Simulation summary

DFT-r2SCAN predicts that LiBa2PtO6 in P4/mmm (ordering with P4/mmm symmetry, 33% of pairs unlike) has a DOS near E_F (about ±0.4 eV) of 0.883 states/eV per atom and a total energy with respect to the Fm-3m-ordered phase of 247.9 meV/atom.

DFT-HSE06 predicts that Pd10AlGaAs2 in I4/mmm has a C33 of 250.0 GPa, a C44 of 80.22 GPa, a ν (Hill average) of 0.320, a v_L (polycrystal) of 5.068 km/s, a transverse sound velocity v_t of the polycrystalline aggregate of 2.605 km/s and an elastic-constant Debye temperature T_D of 350.0 K.

DFT-r2SCAN gives Ag4InSn2Sb in Pmm2 a calculated density of 8.528 g/cm³, an avg. NN distance r_NN of 2.884 Å, a lattice parameter along the a axis of 3.625 Å, a lattice parameter b of 4.538 Å, a unit-cell edge length c of 10.72 Å and an average distance from the Ag site to its 9 nearest neighbors of 2.970 Å.

In the lab, ZnAl2O4 (Fd-3m) shows a formation enthalpy of -2071 kJ/mol (298 K). MS-PBEl gives ZnAl2O4 in P-42m an E_f of -2.4 eV/atom.